Calculations on interstitial H in amorphous Ga-Sn-O with an Ga/Sn atomic ratio of 1/1 with r²SCAN (remark: a learned potential made the glass; probably too shallow; leaves out levels buried in the valence band) yield a standard deviation over sites of the filled Kohn-Sham level of H (charge -1) of 0.22 eV.